We ran DFT (PBE) on Ga6NP5 in C222 (+2.4% biaxial strain in the (001) plane) and found that its volume is 20 Å³/atom.
We ran DFT (PBE) on Bi2Ag3SbS6 in P-3m1 and found that its energy of formation is -0.2 eV/atom.